Simulation summary

| Compound | System | Method | Remark | ⁶⁷Zn quadrupolar coupling constant C_Q [MHz] | EFG asymmetry parameter η |
|---|---|---|---|---|---|
| amorphous InGaZnO4 of low density (5.53 g/cm³) | Zn atom (neighbours O at 1.92, 2.03 and 2.06 Å; H at 1.66 Å; nearest metal Ga at 2.94 Å; 1.66 Å from the defect) at an O vacancy holding one H (charge +1; as H on metal; the missing O was bonded to 1 Ga and 2 Zn; nearest metals Ga at 1.7 Å, Zn at 2.0 Å, Ga at 3.0 Å, Zn at 3.1 Å and Ga at 3.7 Å) | r²SCAN | such values missed their lab check; a learned potential made the glass | -19.3 | 0.50 |